First-principles data

TaNbN2 [Pm], ε_[100] = -2%, uniaxial by DFT (PBEsol) => average volume per atom 11.1 Å³ per atom
1T-hafnium disulphide, biaxial ε_∥ = -0.5%, (0001) plane by PBE+D3(BJ) => average volume per atom 21.3 Å³ per atom
MnFe [P4/mmm], ε_[001] = +1.6%, uniaxial by MEAM (force field) => average volume per atom 12.1 Å³ per atom
Pb2NbZrO6 [P4/mmm], +1% biaxial strain in the (001) plane by DFT (PBE) => average volume per atom 14.3 Å³ per atom